PBE0 run on Al2 Ga1 N3 [P3m1], substitutional carbon impurity at the nitrogen site (site 2 of 6), 16.7% C-doped (remark: doubtful) finished: total spin moment per cell = 0.120 μB, largest local spin magnetic moment μ_spin = 0.079 μB